amorphous InGaZnO₄ quenched at 3 K/ps, In atom (neighbours O at 2.07, 2.19, 2.22, 2.29 and 2.38 Å; nearest metal Ga at 2.84 Å; 1.95 Å from the defect) with the most spin in its sphere at an O vacancy (charge +1; the missing O was bonded to 1 In, 1 Ga and 1 Zn; nearest metals Ga at 1.6 Å, Zn at 1.8 Å, In at 2.0 Å, Zn at 3.4 Å and In at 3.4 Å)
functional: r²SCAN
remark: not checked against measurements; a learned potential made the glass; this method's Ga and In couplings were 30 to 70% too small in two measured radicals; the isotropic part lacks core polarization; this form is never the stable one in HSE06
isotropic hyperfine constant A_iso of ¹¹⁵In: 2368 MHz
principal value of A(¹¹⁵In) with the smallest magnitude: 2310 MHz
¹¹⁵In A-tensor principal value (middle by absolute value): 2314 MHz
principal hyperfine parameter Aii of ¹¹⁵In (largest in magnitude): 2479 MHz

amorphous In-Zn oxide (In:Zn = 1:5), In atom (neighbours O at 2.13, 2.15, 2.17, 2.18, 2.19 and 2.22 Å; nearest metal Zn at 2.86 Å; 4.42 Å from the defect) at interstitial H (charge 0; as H on metal; nearest metals Zn at 1.8 Å, In at 2.0 Å, Zn at 2.8 Å, Zn at 2.9 Å and Zn at 3.0 Å)
functional: LAK on r2SCAN geometries
remark: a learned potential made the glass; the structure isn't a minimum in HSE06; the isotropic part lacks core polarization; this form is never the stable one in HSE06
isotropic hyperfine constant A_iso of ¹¹⁵In: -24.4 MHz
principal value of A(¹¹⁵In) with the smallest magnitude: -21.8 MHz
¹¹⁵In A-tensor principal value (middle by absolute value): -25.5 MHz
principal hyperfine parameter Aii of ¹¹⁵In (largest in magnitude): -25.8 MHz

amorphous mixed oxide of indium, gallium and zinc in the atomic proportions 1:1:2, In atom (neighbours O at 2.16, 2.19, 2.21, 2.21, 2.25 and 2.31 Å; nearest metal Zn at 3.04 Å; 4.95 Å from the defect) at an O vacancy holding one H (charge 0; as H on metal; the missing O was bonded to 1 In and 3 Zn; nearest metals Zn at 1.7 Å, In at 1.9 Å, Zn at 2.1 Å, Zn at 2.6 Å and Zn at 3.5 Å)
functional: r²SCAN
remark: not checked against measurements; a learned potential made the glass; it may ionize in a larger cell; this method's Ga and In couplings were 30 to 70% too small in two measured radicals; the isotropic part lacks core polarization; this form is never the stable one in HSE06
isotropic hyperfine constant A_iso of ¹¹⁵In: 176 MHz
principal value of A(¹¹⁵In) with the smallest magnitude: 174 MHz
¹¹⁵In A-tensor principal value (middle by absolute value): 174 MHz
principal hyperfine parameter Aii of ¹¹⁵In (largest in magnitude): 182 MHz

amorphous In-Ga-Zn oxide (In:Ga:Zn = 3:1:1), In atom (neighbours O at 2.15, 2.18, 2.18, 2.20, 2.23 and 2.41 Å; nearest metal Zn at 3.11 Å; 5.15 Å from the defect) at an O vacancy (charge +1; the missing O was bonded to 2 In and 1 Zn; nearest metals In at 1.5 Å, In at 2.5 Å, Zn at 2.7 Å, Ga at 3.2 Å and In at 3.5 Å)
functional: LAK on r2SCAN geometries
remark: not checked against measurements; a learned potential made the glass; the isotropic part lacks core polarization; this form is never the stable one in HSE06
isotropic hyperfine constant A_iso of ¹¹⁵In: 75.5 MHz
principal value of A(¹¹⁵In) with the smallest magnitude: 71.9 MHz
¹¹⁵In A-tensor principal value (middle by absolute value): 72.3 MHz
principal hyperfine parameter Aii of ¹¹⁵In (largest in magnitude): 82.2 MHz

amorphous mixed oxide of indium, gallium and zinc in the atomic proportions 3:1:2, In atom (neighbours O at 2.08, 2.11, 2.13, 2.20 and 2.34 Å; H at 2.01 Å; nearest metal Zn at 3.12 Å; 2.01 Å from the defect) at an O vacancy holding two H (charge +1; as two H on metals; the missing O was bonded to 2 In, 1 Ga and 1 Zn; nearest metals In at 2.1 Å, In at 2.1 Å, Ga at 2.3 Å, Zn at 2.8 Å and Ga at 3.3 Å)
functional: r²SCAN
remark: a learned potential made the glass; this method's Ga and In couplings were 30 to 70% too small in two measured radicals; the isotropic part lacks core polarization; this form is never the stable one in HSE06
isotropic hyperfine constant A_iso of ¹¹⁵In: -49.8 MHz
principal value of A(¹¹⁵In) with the smallest magnitude: -48.0 MHz
¹¹⁵In A-tensor principal value (middle by absolute value): -50.1 MHz
principal hyperfine parameter Aii of ¹¹⁵In (largest in magnitude): -51.3 MHz

amorphous In-Ga oxide (In:Ga = 3:1), In atom (neighbours O at 2.10, 2.14, 2.16, 2.20, 2.38 and 2.47 Å; nearest metal In at 3.17 Å; 4.55 Å from the defect) at an O vacancy (charge +1; the missing O was bonded to 1 In and 2 Ga; nearest metals Ga at 1.7 Å, In at 2.1 Å, Ga at 2.4 Å, Ga at 2.7 Å and Ga at 3.5 Å)
functional: HSE06 on r2SCAN geometries
remark: not checked against measurements; a learned potential made the glass; this method's Ga and In couplings were 30 to 70% too small in two measured radicals; the isotropic part lacks core polarization; this form is never the stable one in HSE06
isotropic hyperfine constant A_iso of ¹¹⁵In: 65.8 MHz
principal value of A(¹¹⁵In) with the smallest magnitude: 63.1 MHz
¹¹⁵In A-tensor principal value (middle by absolute value): 63.3 MHz
principal hyperfine parameter Aii of ¹¹⁵In (largest in magnitude): 70.9 MHz

amorphous mixed oxide of indium, gallium and zinc in the atomic proportions 3:2:1, In atom (neighbours O at 2.09, 2.11, 2.13, 2.17, 2.40 and 2.55 Å; nearest metal Zn at 2.80 Å; 4.37 Å from the defect) at an O vacancy (charge +1; the missing O was bonded to 1 In, 1 Ga and 1 Zn; nearest metals In at 2.2 Å, Ga at 2.5 Å, Zn at 2.6 Å, Zn at 2.7 Å and In at 3.4 Å)
functional: r²SCAN
remark: not checked against measurements; a learned potential made the glass; it may ionize in a larger cell; this method's Ga and In couplings were 30 to 70% too small in two measured radicals; the isotropic part lacks core polarization; this form is never the stable one in HSE06
isotropic hyperfine constant A_iso of ¹¹⁵In: 298 MHz
principal value of A(¹¹⁵In) with the smallest magnitude: 297 MHz
¹¹⁵In A-tensor principal value (middle by absolute value): 297 MHz
principal hyperfine parameter Aii of ¹¹⁵In (largest in magnitude): 298 MHz

amorphous In-Ga-Zn oxide (In:Ga:Zn = 1:4:1), In atom (neighbours O at 2.11, 2.11, 2.17, 2.19, 2.26 and 2.57 Å; nearest metal Ga at 3.29 Å; 5.13 Å from the defect) at an O vacancy (charge +1; the missing O was bonded to 1 Ga and 2 Zn; nearest metals Ga at 1.8 Å, Zn at 2.0 Å, Zn at 2.3 Å, Ga at 3.2 Å and Ga at 3.5 Å)
functional: r²SCAN
remark: not checked against measurements; a learned potential made the glass; this method's Ga and In couplings were 30 to 70% too small in two measured radicals; the isotropic part lacks core polarization; this form is never the stable one in HSE06
isotropic hyperfine constant A_iso of ¹¹⁵In: 97.0 MHz
principal value of A(¹¹⁵In) with the smallest magnitude: 94.0 MHz
¹¹⁵In A-tensor principal value (middle by absolute value): 95.0 MHz
principal hyperfine parameter Aii of ¹¹⁵In (largest in magnitude): 102 MHz

amorphous In-Ga-Zn oxide (In:Ga:Zn = 2:1:1), In atom (neighbours O at 2.12, 2.12, 2.17 and 2.20 Å; nearest metal Zn at 3.08 Å; 1.89 Å from the defect) with the most spin in its sphere at an O vacancy (charge +1; the missing O was bonded to 1 In, 1 Ga and 1 Zn; nearest metals Ga at 1.7 Å, In at 1.9 Å, Zn at 2.0 Å, Ga at 3.2 Å and Zn at 3.5 Å)
functional: r²SCAN
remark: not checked against measurements; a learned potential made the glass; this method's Ga and In couplings were 30 to 70% too small in two measured radicals; the isotropic part lacks core polarization; this form is never the stable one in HSE06
isotropic hyperfine constant A_iso of ¹¹⁵In: 2075 MHz
principal value of A(¹¹⁵In) with the smallest magnitude: 2005 MHz
¹¹⁵In A-tensor principal value (middle by absolute value): 2011 MHz
principal hyperfine parameter Aii of ¹¹⁵In (largest in magnitude): 2208 MHz

amorphous mixed oxide of indium, gallium and zinc in the atomic proportions 2:1:2, In atom (neighbours O at 2.06, 2.09, 2.09, 2.11 and 2.17 Å; nearest metal Ga at 2.99 Å; 3.77 Å from the defect) at interstitial H (charge 0; as H on metal; nearest metals Zn at 1.7 Å, Zn at 1.8 Å, In at 2.9 Å, In at 3.3 Å and In at 3.5 Å)
functional: LAK on r2SCAN geometries
remark: a learned potential made the glass; the structure isn't a minimum in HSE06; the isotropic part lacks core polarization; this form is never the stable one in HSE06
isotropic hyperfine constant A_iso of ¹¹⁵In: -74.3 MHz
principal value of A(¹¹⁵In) with the smallest magnitude: -70.2 MHz
¹¹⁵In A-tensor principal value (middle by absolute value): -74.9 MHz
principal hyperfine parameter Aii of ¹¹⁵In (largest in magnitude): -77.9 MHz

amorphous ternary oxide containing indium and gallium in a mole ratio of 1 to 1, In atom (neighbours O at 2.07, 2.19, 2.22 and 2.60 Å; nearest metal Ga at 2.89 Å; 3.34 Å from the defect) with the most spin in its sphere at an O vacancy holding one H (charge 0; as H on metal; the missing O was bonded to 3 In; nearest metals In at 1.9 Å, In at 2.1 Å, Ga at 3.2 Å, In at 3.3 Å and In at 3.5 Å)
functional: HSE06 on r2SCAN geometries
remark: not checked against measurements; a learned potential made the glass; it may ionize in a larger cell; this method's Ga and In couplings were 30 to 70% too small in two measured radicals; the isotropic part lacks core polarization; this form is never the stable one in HSE06
isotropic hyperfine constant A_iso of ¹¹⁵In: 8359 MHz
principal value of A(¹¹⁵In) with the smallest magnitude: 8287 MHz
¹¹⁵In A-tensor principal value (middle by absolute value): 8289 MHz
principal hyperfine parameter Aii of ¹¹⁵In (largest in magnitude): 8500 MHz

amorphous ternary oxide containing indium and zinc in a mole ratio of 5 to 1, In atom (neighbours O at 2.08, 2.10, 2.17, 2.21 and 2.22 Å; nearest metal Zn at 2.92 Å; 1.98 Å from the defect) at an O vacancy (charge +1; the missing O was bonded to 3 In; nearest metals In at 2.0 Å, In at 2.0 Å, In at 2.3 Å, Zn at 3.4 Å and Zn at 3.5 Å)
functional: r²SCAN
remark: not checked against measurements; a learned potential made the glass; it may ionize in a larger cell; this method's Ga and In couplings were 30 to 70% too small in two measured radicals; the isotropic part lacks core polarization; this form is never the stable one in HSE06
isotropic hyperfine constant A_iso of ¹¹⁵In: 253 MHz
principal value of A(¹¹⁵In) with the smallest magnitude: 243 MHz
¹¹⁵In A-tensor principal value (middle by absolute value): 243 MHz
principal hyperfine parameter Aii of ¹¹⁵In (largest in magnitude): 273 MHz

amorphous mixed oxide of indium, gallium and zinc in the atomic proportions 1:2:1, In atom (neighbours O at 2.08, 2.15, 2.19, 2.23, 2.30 and 2.32 Å; nearest metal Ga at 3.17 Å; 4.19 Å from the defect) at an O vacancy (charge +1; the missing O was bonded to 1 In and 2 Zn; nearest metals Zn at 1.8 Å, In at 1.8 Å, Zn at 1.9 Å, Ga at 3.5 Å and Ga at 3.7 Å)
functional: LAK on r2SCAN geometries
remark: not checked against measurements; a learned potential made the glass; the isotropic part lacks core polarization; this form is never the stable one in HSE06
isotropic hyperfine constant A_iso of ¹¹⁵In: 125 MHz
principal value of A(¹¹⁵In) with the smallest magnitude: 121 MHz
¹¹⁵In A-tensor principal value (middle by absolute value): 121 MHz
principal hyperfine parameter Aii of ¹¹⁵In (largest in magnitude): 133 MHz

amorphous mixed oxide of indium, gallium and zinc in the atomic proportions 2:3:1, In atom (neighbours O at 2.08, 2.11, 2.18, 2.18 and 2.49 Å; nearest metal Ga at 3.20 Å; 5.49 Å from the defect) at an O vacancy (charge +1; the missing O was bonded to 1 In and 2 Ga; nearest metals Ga at 1.8 Å, In at 2.1 Å, Ga at 2.6 Å, Ga at 3.4 Å and Ga at 3.7 Å)
functional: HSE06 on r2SCAN geometries
remark: not checked against measurements; a learned potential made the glass; this method's Ga and In couplings were 30 to 70% too small in two measured radicals; the isotropic part lacks core polarization; this form is never the stable one in HSE06
isotropic hyperfine constant A_iso of ¹¹⁵In: 43.2 MHz
principal value of A(¹¹⁵In) with the smallest magnitude: 42.6 MHz
¹¹⁵In A-tensor principal value (middle by absolute value): 42.7 MHz
principal hyperfine parameter Aii of ¹¹⁵In (largest in magnitude): 44.5 MHz

amorphous mixed oxide of indium, gallium and zinc in the atomic proportions 1:3:2, In atom (neighbours O at 2.07, 2.13, 2.16, 2.17 and 2.22 Å; nearest metal Ga at 2.97 Å; 5.39 Å from the defect) at an O vacancy holding one H (charge 0; as H on metal; the missing O was bonded to 2 Ga and 1 Zn; nearest metals Zn at 1.4 Å, Ga at 1.9 Å, Ga at 2.3 Å, Zn at 3.1 Å and Zn at 3.7 Å)
functional: r²SCAN
remark: not checked against measurements; a learned potential made the glass; this method's Ga and In couplings were 30 to 70% too small in two measured radicals; the isotropic part lacks core polarization; this form is never the stable one in HSE06
isotropic hyperfine constant A_iso of ¹¹⁵In: 36.8 MHz
principal value of A(¹¹⁵In) with the smallest magnitude: 34.6 MHz
¹¹⁵In A-tensor principal value (middle by absolute value): 34.7 MHz
principal hyperfine parameter Aii of ¹¹⁵In (largest in magnitude): 41.2 MHz

amorphous mixed oxide of indium, gallium and zinc in the atomic proportions 4:1:1, In atom (neighbours O at 2.02, 2.12, 2.25 and 2.43 Å; H at 1.80 Å; nearest metal In at 3.27 Å; 1.8 Å from the defect) at an O vacancy holding one H (charge 0; as H on metal; the missing O was bonded to 3 In and 1 Ga; nearest metals In at 2.1 Å, In at 2.4 Å, Ga at 2.6 Å, In at 3.0 Å and In at 3.0 Å)
functional: LAK on r2SCAN geometries
remark: not checked against measurements; a learned potential made the glass; the isotropic part lacks core polarization; this form is never the stable one in HSE06
isotropic hyperfine constant A_iso of ¹¹⁵In: 117 MHz
principal value of A(¹¹⁵In) with the smallest magnitude: 110 MHz
¹¹⁵In A-tensor principal value (middle by absolute value): 110 MHz
principal hyperfine parameter Aii of ¹¹⁵In (largest in magnitude): 130 MHz

amorphous ternary oxide containing indium and gallium in a mole ratio of 2 to 1, In atom (neighbours O at 2.09, 2.13, 2.14, 2.18, 2.25 and 2.50 Å; nearest metal Ga at 3.04 Å; 3.87 Å from the defect) at an O vacancy (charge +1; the missing O was bonded to 1 In and 2 Ga; nearest metals Ga at 1.8 Å, Ga at 2.1 Å, In at 2.3 Å, In at 3.1 Å and In at 3.5 Å)
functional: HSE06 on r2SCAN geometries
remark: not checked against measurements; a learned potential made the glass; it may ionize in a larger cell; this method's Ga and In couplings were 30 to 70% too small in two measured radicals; the isotropic part lacks core polarization; this form is never the stable one in HSE06
isotropic hyperfine constant A_iso of ¹¹⁵In: 49.4 MHz
principal value of A(¹¹⁵In) with the smallest magnitude: 49.0 MHz
¹¹⁵In A-tensor principal value (middle by absolute value): 49.6 MHz
principal hyperfine parameter Aii of ¹¹⁵In (largest in magnitude): 49.6 MHz

amorphous mixed oxide of indium, gallium and zinc in the atomic proportions 2:1:3, In atom (neighbours O at 2.03, 2.15, 2.16, 2.16 and 2.30 Å; nearest metal Ga at 3.08 Å; 6.15 Å from the defect) at an O vacancy (charge +1; the missing O was bonded to 3 In and 1 Zn; nearest metals In at 2.3 Å, In at 2.4 Å, Zn at 2.5 Å, In at 2.8 Å and Ga at 3.0 Å)
functional: LAK on r2SCAN geometries
remark: not checked against measurements; a learned potential made the glass; the isotropic part lacks core polarization; this form is never the stable one in HSE06
isotropic hyperfine constant A_iso of ¹¹⁵In: 25.3 MHz
principal value of A(¹¹⁵In) with the smallest magnitude: 24.5 MHz
¹¹⁵In A-tensor principal value (middle by absolute value): 25.5 MHz
principal hyperfine parameter Aii of ¹¹⁵In (largest in magnitude): 25.9 MHz

amorphous mixed oxide of indium, gallium and zinc in the atomic proportions 10:1:1, In atom (neighbours O at 2.02, 2.06, 2.07 and 2.08 Å; nearest metal In at 3.14 Å; 3.05 Å from the defect) at an O vacancy holding one H (charge 0; as H on metal; the missing O was bonded to 3 In; nearest metals In at 2.1 Å, In at 2.1 Å, In at 3.1 Å, In at 3.7 Å and Ga at 3.7 Å)
functional: HSE06 on r2SCAN geometries
remark: not checked against measurements; a learned potential made the glass; it may ionize in a larger cell; this method's Ga and In couplings were 30 to 70% too small in two measured radicals; the isotropic part lacks core polarization; this form is never the stable one in HSE06
isotropic hyperfine constant A_iso of ¹¹⁵In: 397 MHz
principal value of A(¹¹⁵In) with the smallest magnitude: 389 MHz
¹¹⁵In A-tensor principal value (middle by absolute value): 389 MHz
principal hyperfine parameter Aii of ¹¹⁵In (largest in magnitude): 414 MHz